DFT results

At the DFT-r2SCAN level, an O atom (bonded to 2 In and 2 Zn; 2.88 Å from the defect) at an O vacancy holding one H (charge -1; as H on metal; the missing O was bonded to 3 In; nearest metals In at 1.8 Å, In at 2.0 Å, In at 3.0 Å, In at 3.5 Å and Zn at 3.5 Å) in amorphous InZnO_x (In/Zn = 2/1) (remark: such values missed their lab check; a learned potential made the glass; it may ionize in a larger cell; metals trap two of the electrons, and in HSE06 such forms are almost never as stable as charge +1; includes a lasting rearrangement of the glass; the sign means little, as η is near 1) shows a ¹⁷O quadrupole coupling constant (C_Q) of -2.33 MHz and an asymmetry η<sub>Q</sub> of the quadrupole coupling tensor of 0.94.
At the DFT-HSE06 level, a Na substitutional on Mg complexed with a Ti substitutional on Mg in periclase (MgO) (minimum-energy configuration at every charge state) (remark: the supercell may bias an open shell's anisotropy; not checked against measurements) shows a thermodynamic transition level ε(+1/0) relative to the valence band maximum at a hydrostatic volumetric strain of -1.5% of 3.511 eV, a thermodynamic transition level ε(+1/0) relative to the valence band maximum at a hydrostatic volumetric strain of +1.5% of 3.494 eV, a thermodynamic transition level +1/0 above the valence band edge for -2% biaxial strain on (001), in the most stable defect orientation of 3.468 eV, a thermodynamic transition level +1/0 above the valence band edge for +2% biaxial strain on (001), in the most stable defect orientation of 3.444 eV, a (+1/0) charge transition level above the VBM at -1% strain under uniaxial stress along [110], most favorable defect orientation of 3.480 eV and a (+1/0) charge transition level above the VBM at +1% strain under uniaxial stress along [110], most favorable defect orientation of 3.452 eV.
According to DFT-PBEsol, the band of the Si-O stretch of OH bonded to Si (mixed with the motion of the slab's own bonds; 2 modes per cell) at the reacting site before the step O-HfI3* + NH3 → O-HfI2(NH2)* + HI (earlier: HfI4 binds at O-H and loses I as HI) on OH-terminated α-cristobalite SiO<sub>2</sub>(101) with 4.9 single Si-OH groups per nm² (1.6 nm² supercell) (remark: such values missed their lab check in r2SCAN+rVV10) has a harmonic band position averaged over modes with intensities as weights of 957 cm-1.
According to rev-vdW-DF2, AlH<sub>2</sub>(acac)* on Al-terminated Ni<sub>2</sub>Al<sub>3</sub>(10-11) (acac: acetylacetonate) (remark: a bond is so stretched that an adsorbate may be little more than its pieces) has a d<sub>max</sub>(C-O) within the adsorbate of 1.49 Å and an Al–H bond length in the adsorbate of 1.59 Å.